Ga$_3$AsN$_2$(110) (space group Cmc2$_1$), 10.3 Å thin film
functional: DFT (r2SCAN)
surface formation energy: 0.92 J m⁻²